Simulation summary

Pca2_1 ZrO2 (101) slab in vacuum (8 cation layers), c is the polar axis, no adsorbates, in-plane lattice allowed to relax, areas and surface polarity labels refer to the as-cut slab / HSE06 on r²SCAN+rVV10 geometries (remark: not checked against measurements; the film left that phase as it relaxed, and what it became depends on the search) / surface excess energy per unit area relative to the parent crystal, averaged over both sides: 1.678 J/m² / energy measured from that of the bulk P21/c monoclinic structure: 548.2 meV per cation / vacuum level difference between the polar faces (positive minus negative): -1.16 eV
Pmn21-HfO2 (polar orthorhombic) as a freestanding (011) slab 5 cation layers thick, indexing cell: 3.4 × 5.1 × 3.8 Å, surfaces: bare, face naming: by as-cut polarization / one-shot HSE06 on r²SCAN+rVV10 orbitals and geometries (remark: not checked against measurements; the film left that phase as it relaxed, and what it became depends on the search) / surface excess energy per unit area relative to the parent crystal, averaged over both sides: 0.736 J/m² / energy measured from that of the bulk P21/c monoclinic structure: 335.8 meV per cation
Pca2_1 Hf0.5Zr0.5O2 (011) slab in vacuum (8 cation layers), polar axis c, Hf and Zr in alternate planes, at +3% biaxial strain, bare, faces named by its polarization as cut / one-shot HSE06 on r²SCAN+rVV10 orbitals and geometries (remark: not checked against measurements; the film left that phase as it relaxed, and what it became depends on the search) / (E_slab − N·E_bulk)/(2A), with E_bulk at the same strain as the slab: 1.256 J/m² / E − E_bulk(monoclinic P21/c, unstrained): 517.4 meV per cation